We ran DFT (r2SCAN) on Ni$_5$AgCu$_4$Al$_2$ intermetallic (Cm) and found that its mean distance from the Al site to its 14 nearest neighbours is 2.657 Å.